Calculations on the (110) surface plane of SnPbS2 in P4/mmm (thickness t = 8.8 Å) with LAK yield a calculated band gap of 0.44 eV. In the lab, bulk SnPbS2 (Pnma) shows an optical gap of 1.05 eV.
With PBE, we obtain for an isolated sheet of ZrSe2 a calculated band gap of 0.49 eV.
With PBE, we obtain for the (010) surface plane of Ta2O5 in Pmmn (thickness t = 19.7 Å) a calculated band gap of 1.06 eV. As measured, bulk Ta2O5 (phase not stated) has a band gap of 3.85 eV (crystalline).
With PBE, we obtain for the (100) surface of HfTiO4 in I-4m2 (7.8 Å film) a calculated band gap of 3.08 eV. Experiment gives HfTiO4 (orthorhombic, Pbcn) an optical gap of 3.42 eV (film, annealed, indirect allowed transition, XPS Hf:Ti 0.38:0.62, optical absorption).
Calculations on AlInGa2O6 in R3 with GW (G0W0@PBE) yield a calculated band gap of 4.43 eV.
Calculations on the (11-20) surface plane of SiGe in R-3m (hydrogen-terminated film, 5.9 Å thick) with HSE06@PBE yield a calculated band gap of 2.13 eV. In experiments on Si0.5Ge0.5 (alloy, amorphous), the optical gap is 1.43 eV (film, hydrogenated a-Si,Ge:H, about 50 at.% Ge, magnetron sputtered, Tauc plot).
With GW (G0W0@PBE), we obtain for LiH in Fm-3m a calculated band gap of 4.79 eV.
With PBEsol, we obtain for Ta2W2C3N in Fmm2 a calculated band gap of 0.00 eV.
Calculations on InGaAl2S6 in Pm with HSE06 yield a calculated band gap of 2.57 eV.
With PBEsol, we obtain for Mg2HgZn3O6 in C2 a calculated band gap of 0.59 eV.
With WC, we obtain for a (001) film of Co3Pd2 (about 8 Å thick ({210} on the underlying cubic axes), with Ag for the outermost Pd) a calculated band gap of 0.00 eV.
With PBEsol, we obtain for the (010) surface plane of monoclinic Ga2S3 in Cc (thickness t = 6.6 Å) a calculated band gap of 2.00 eV. In the lab, bulk Ga2S3 (Cc) shows a band gap of 3.2 eV.